Simulation summary

Formula & Space group & System & Functional & Result \\
\hline
trigonal PdAu$_{2}$Cu$_{4}$Sn$_{5}$ & P3m1, No. 156 & - & r2SCAN meta-GGA & cell length a 4.162 Å; unit-cell parameter c 15.47 Å \\
hexagonal Ag$_{2}$In & P$\bar{6}$m2, No. 187 & aluminum replacing indium ($\mathrm{Al_{In}}$) (site 1 of 3), 1 in 16 & r2SCAN meta-GGA & cell length a 3.078 Å; unit-cell parameter c 28.12 Å; ⟨d⟩ from the doped site to its 12 NNs 2.977 Å; change in average atomic volume -0.874 % \\
ordered SnS$_{1.2}$Se$_{0.8}$ & - & nitrogen replacing sulfur ($\mathrm{N_{S}}$) (site 2 of 3) in a sheet, 1 in 12 & r2SCAN meta-GGA & cell length a 3.730 Å; b 32.13 Å; vertical distance between the top and bottom atoms 3.376 Å; ⟨d⟩ from the doped site to its 3 NNs 2.205 Å; relative variation of the area per atom -0.910 % \\
monoclinic Cd$_{3}$Hg$_{3}$SeTe$_{5}$ & Cm, No. 8 & sulfur replacing tellurium ($\mathrm{S_{Te}}$) (site 4 of 5), 20% S & r2SCAN meta-GGA & cell length a 23.38 Å; b 4.530 Å; unit-cell parameter c 7.806 Å; ⟨d⟩ from the doped site to its 4 NNs 2.607 Å; change in average atomic volume -5.367 % \\